Q: What does LDA give for a neutral Al-on-Cu antisite in ScCu2Al (space group Fm-3m) (32-atom cell)?
A: The density of states N(E) averaged over approximately EF ± 0.4 eV is 0.334 states/eV per atom.

Task: estimate the r2SCAN result for a (100)-oriented Co2Ga5La surface (space group Immm) (thickness t = 6.0 Å).
Answer: surface energy per unit area 1.38 J m⁻²

Task: estimate the r2SCAN result for W(Mo) in CuMoNb2 (space group P4/mmm) (on 1 of 8 sublattice sites).
Answer: ΔE_sub 0.24 eV

Q: What does PBEsol give for the (101) surface of Hf4AlP (space group P4/mcc) (8.2 Å film)?
A: The surface energy per unit area is 2.13 J m⁻².

Q: What does N12 give for a (100)-oriented CuO2Rb surface (space group C2/c) (thickness t = 15.9 Å) (remark: doubtful: it includes the strain energy of another functional's geometry)?
A: The surface energy per unit area is 0.45 J m⁻².

Q: What does r²SCAN+SOC give for a (110)-oriented PSb2Y3 surface (space group I4/mmm) (thickness t = 11.9 Å) (remark: doubtful: it includes the strain energy of another functional's geometry)?
A: The surface energy per unit area is 0.58 J m⁻².

Task: estimate the BEEF-vdW result for RuTa8 (space group I4/mmm) (remark: doubtful: it includes the strain energy of another functional's geometry).
Answer: E_f -0.12 eV per atom

Task: estimate the GAM result for Cd(Mg) (site 2 of 3) in Ba2GaMg4Sn3 (space group C222) (on 1 of 12 sublattice sites) (remark: doubtful: it includes the strain energy of another functional's geometry).
Answer: ΔE_sub -0.03 eV